[DFT-r2SCAN] Ti2AlC (P63/mmc), added Cd atom, having taken the site of one Al, which it pushed off: magnetic moment of Cd = 0 μB, relaxation volume = 16.4 Å³, shortest Cd-Al distance = 2.84 Å, shortest Cd-Ti distance = 2.85 Å